Simulation summary

Crystal & Space group & Case & Functional & Remark & Result \\
\hline
In-Ga-Zn oxide (amorphous, 1:1:4 metal atomic ratio) & - & Zn atom (neighbours O at 1.96, 1.97 and 2.04 Å; H at 1.59 Å; nearest metal Zn at 3.02 Å; 1.59 Å from the defect) at interstitial H (charge -1; as H on metal; nearest metals Zn at 1.6 Å, Ga at 2.2 Å, Ga at 2.6 Å, Ga at 3.0 Å and Zn at 3.1 Å) & r²SCAN ΔSCF & not checked against measurements; a learned potential made the glass; usually not the lowest form at this charge; includes a lasting rearrangement of the glass; without the cell's charged background, about 0.2 eV higher per unit of positive charge & core-level Zn 2p binding-energy shift (relative to its element's mean in the defect-free film) -0.17 eV \\
AlN:Mg,Sn (8.33 and 8.33 cat%, respectively), layered hexagonal structure with the layers fixed flat & - & stress-free, Al$_{40}$Mg$_{4}$Sn$_{4}$N$_{48}$ SQS supercell, one configuration & LDA & not checked against measurements & energy relative to the wurtzite phase 186.0 meV per formula unit \\
hydroxylated α-cristobalite SiO$_{2}$(101) (single silanols, 4.9 OH/nm²) & - & band of the O-H stretch of weakly hydrogen-bonded OH bonded to Si (one mode per cell) at the reacting site before the step O-SiMe3* + SiH2(NEt2)2 → O-SiH2(NEt2)* + SiMe3(NEt2) (earlier: SiMe3(NMe2) binds at O-H and loses NMe2 as HNMe2), cell area 1.6 nm² & rev-vdW-DF2 & not checked against measurements & infrared intensity (per cell, field normal to the surface) 16 km/mol \\
WOCl4 adsorbed on bare CoSi2(111), ending in a Si-Co-Si trilayer & - & coverage 0.91 per nm², intact & rev-vdW-DF2 & not checked against measurements; partly dissociated, with a bond stretched by over 18%; at best metastable, as a reacted form is lower in r2SCAN+rVV10 & adsorption energy (negative if bound) -1.86 eV \\
copper (Cu) & Fm$\bar{3}$m & isolated 1.14 nm thick (110) slab, 9-atomic-layer slab, ordered F adsorption on the top side at a coverage of 5.5 × 10¹⁴ atoms/cm² & RPBE on rescaled r²SCAN geometries & this method missed its lab check on elements' work functions & work function (mean of the top and bottom faces) 5.22 eV \\
Ge–Ge bond-breaking reaction between water and GeH(OH)$_{2}$-GeH$_{3}$ (a cluster representing germanium) under aqueous conditions with NH$_{3}$ as the assisting species & - & 3 additional explicit water molecules, 1 M etchant, associative mechanism & r²SCAN-D4/SMD//B3LYP-D4 & this method missed its lab check; the change with temperature is unreliable; ωB97M-V's barriers for Ge and SiGe are far above those from measured etch rates & log10 of the Eyring rate per bond in s⁻¹ (80 °C, 1 mol/L of etchant) -2.5 \\
Cu-for-Sc substitution at the CSL interface of Al$_{3}$Sc(111) and WC-type TaN(0001) (N-terminated) & - & 1 solute per 0.87 nm², 1:4 surface unit cell match, twist angle 0°, TaN strain -1.6% and -1.6% & RPBE & the same calculation in r2SCAN missed its lab check; an idealized interface, with no sites tried inside the TaN; the conductor would break within itself first; the fracture surfaces are metastable & Rice-Wang change in the work of separation per solute atom (negative if embrittling) (solute on the TaN fracture surface) 1.13 eV \\
antiferrodistortive STO & - & $\mathrm{Ni_{Ti}}$ defect, charge -1, spin 1/2, about C1 symmetry, nucleus: O with 1 Ni at 1.91 Å, 1 Ti at 1.99 Å and 4 Sr at 2.62 to 2.80 Å, 1.91 Å from the atom with the most spin & r²SCAN on HSE06 geometries & some of the distortion may be the host's own & quadrupole coupling eQVzz/h of ¹⁷O -6.22 MHz; net spin on the atom (in its Voronoi cell) -0.026 electrons \\
acid-promoted hydrolysis of the Ta–N linkage in TaO(OH)$_{2}$-NHTaO(OH)$_{2}$, a molecular model of surface-oxidised tantalum nitride, by H$_{3}$O⁺ in the aqueous phase & - & 3 extra explicit H2O, [etchant] = 1 M, hydrolysis pathway & r²SCAN-D4/SMD//B3LYP-D4 & this method missed its lab check; the metal has fewer neighbors than in many solids, so may react far more easily than its film; the metal may hold too few waters; ωB97M-V's barriers on metals are below measured ones; forms with a further bridge, which can be much lower, were left out & Gibbs energy barrier at 25 °C (largest rise from the reactants or any minimum reached first) 42.4 kJ/mol; log10 of the Eyring rate per bond in s⁻¹ (25 °C, 1 mol/L of etchant) 5.4 \\
diffusion of the pair of substitutional W and a vacancy on Ti sites along the (011) twin boundary in C54 TiSi2 & - & with a the shortest axis and c the longest & r2SCAN & not checked against measurements & migration barrier (along [100]) 4.70 eV; migration barrier (along [01-1]) 4.53 eV; migration barrier in the easiest direction minus the bulk's -1.07 eV; migration barrier in the easiest direction minus the bulk's, plus the segregation energy -1.46 eV \\
gallium-doped ZrO$_{2}$ in the polar Pca2_1 phase, Ga on 6.25% of cation sites with compensating V_O on 1.56% of O sites & - & (001)-oriented film at -1% epitaxial strain, biaxial, one Zr$_{30}$Ga$_{2}$O$_{63}$ special quasirandom structure, uniform switching through the Pbcm phase, oxygen ions passing through the cation planes & LDA & the same calculation in r2SCAN+rVV10 missed its lab check; real films switch at far lower fields & intrinsic coercive field from the path's steepest slope (forward) 15.3 MV/cm; intrinsic coercive field from the path's steepest slope (backward) 12.9 MV/cm \\
monoclinic hafnia & - & $\mathrm{N_{i}}$–$\mathrm{Sn_{Hf}}$ complex, charge 0, spin 1/2, about C1 symmetry, nucleus: Sn with 5 O at 2.02 to 2.14 Å and 1 N at 2.09 Å, part of the defect, 2.09 Å from the atom with the most spin & HSE06 & - & net spin on the atom (in its Voronoi cell) -0.003 electrons; net s spin on the atom (in its PAW sphere) -0.005 electrons; net p spin on the atom (in its PAW sphere) -0.003 electrons; net d spin on the atom (in its PAW sphere) 0.002 electrons; net f spin on the atom (in its PAW sphere) 0.002 electrons \\
nickel monoaluminide (NiAl) & Pm$\bar{3}$m & Ag randomly substituted for Al, Al-site fraction 6%, overall site fraction 2.8/100 & r²SCAN on PBEsol geometries & - & rough share of the projected density of states at the Fermi level (on Ni) 91 %; rough share of the projected density of states at the Fermi level (on Al) 8 %; rough share of the projected density of states at the Fermi level (on Ag) 2 % \\
MgZnSe2 & P-4m2 & interstitial B, an ordered alloy & HSE06 & a lower state may be missing; the host's gap may be too narrow; this method missed its lab check & transition level above valence band (+3/+1) 1.13 eV; transition level below conduction band (+3/+1) 1.81 eV \\
the reaction SiH4* + F* → SiH3* + HF* on Ru(0001) precovered with 11.8 F per nm² & - & 1.02 nm² cell & harmonic transition-state theory on RPBE//rev-vdW-DF2 & the barrier may be too high, as the path starts above the reactants' lowest state; only an estimate, as no saddle converged & log10 of the forward rate constant in s⁻¹ (200 °C, per site at unit coverages) -4.5; log10 of the forward rate constant in s⁻¹ (300 °C, per site at unit coverages) -1.4; log10 of the forward rate constant in s⁻¹ (400 °C, per site at unit coverages) 0.8 \\
ZB gallium arsenide & - & $\mathrm{V_{As}}$–$\mathrm{Zn_{Ga}}$ complex, net spin moment: 0 μB for charge +2, 1 μB for charge +1 & HSE06 & one charge is never the lowest (negative U); other motions may carry the capture; such barriers missed their lab check, and real ones can be far lower & Marcus capture barrier (electron capture at charge +2) 0.07 eV \\